Simulation summary

r2SCAN+rVV10 predicts that the band of the Ge-H stretch of GeH bonded to Ge and two Si (one mode per cell) at the reacting site before the step Si-H* + Hf(NMe2)4 → Si-Hf(NMe2)3* + HNMe2 on H-passivated Si0.5Ge0.5(100)-2×1 surface with one H atom per dimer atom (1.2 nm² per periodic cell) (remark: not checked against measurements; this method's intensities are noisy on Si and Ge, and weak ones by twofold or more; one random arrangement of the alloy) has an IR band intensity per simulation cell (electric field along the surface normal) of 36 km/mol.
HSE06 gives Y,Nb-codoped polar orthorhombic HfO2 (Pca2₁) with 12.5% Y and 12.5% Nb on the cation sites (fully relaxed, one Hf24Y4Nb4O64 special quasirandom structure (SQS), single-domain, x_1 along the long axis and x_3 along P, with P referenced to fluorite) (remark: not checked against measurements) a piezoelectric tensor component d33 of -2.2 pm/V, a piezoelectric tensor component d31 of -8.5 pm/V, a piezoelectric tensor component d32 of -1.8 pm/V, a piezoelectric tensor component d15 of -6.0 pm/V, a piezoelectric tensor component d24 of 7.2 pm/V and a thin-film piezoelectric coefficient d33,f along c, substrate-clamped of -4.44 pm/V.
r2SCAN+rVV10 gives the NH3 adsorption complex on clean Pt(111) (molecularly adsorbed at 0.94 per nm²) an adsorbate charge state from Bader charge analysis (net charge, electron gain negative) of 0.27 e and a ΔΦ_ads of -1.08 eV.
rev-vdW-DF2 gives *AlH2Cl → *AlHCl + *H over Mo(110) (remark: this method missed its lab check) an E_TS − E_IS, with the adsorbed reactant as initial state of 0.02 eV and an E_TS relative to the gas-phase reactant of -3.07 eV.
r2SCAN predicts that RuSb (Pnma, #62) (remark: not checked against measurements) has an areal ballistic conductance for transport normal to the (001) plane of 0.554 ×10¹⁵ S/m², an areal ballistic conductance for transport normal to the (100) plane of 0.536 ×10¹⁵ S/m², an areal ballistic conductance for transport normal to the (010) plane of 0.692 ×10¹⁵ S/m², an areal ballistic conductance for transport normal to the (110) plane of 0.680 ×10¹⁵ S/m², an areal ballistic conductance for transport normal to the (101) plane of 0.515 ×10¹⁵ S/m² and an areal ballistic conductance for transport normal to the (011) plane of 0.700 ×10¹⁵ S/m².
ωB97M-V//ωB97X-D3(BJ) predicts that gaseous CrS2 (name: chromium disulfide) (remark: not checked against measurements; spin-contaminated) has an ionization energy without geometry relaxation of 8.69 eV and an anion vertical electron detachment energy (VEDE) of 3.67 eV.
r2SCAN with HSE06 band edges predicts that B_Si in Si2ON2 (Cmc21, #36) (chemical potentials referenced to the elemental phases) (remark: not checked against measurements) has a defect formation energy at mid-gap of 1.55 eV and a favored charge state for the Fermi level at the gap center of -1 e.
r2SCAN+rVV10 gives the reaction N-H* + ZrCl4 → N-ZrCl3* + HCl (first ligand exchange) on Si(100)-(2×1) fully terminated by H–Si–Si–NH2 dimers, all oriented the same way along the row (A_cell = 1.18 nm²) (remark: its k-points omit Γ, so the gap may be too wide) a vacuum-referenced highest occupied level of the unreacted slab of -4.54 eV, a lowest unoccupied eigenvalue of the slab prior to the step (E_vac = 0) of -3.02 eV, a post-reaction HOMO level of the slab relative to E_vac (any gaseous by-product removed) of -5.68 eV and an E_LUMO − E_vac of the slab after reaction, with any gaseous byproduct removed of -4.16 eV.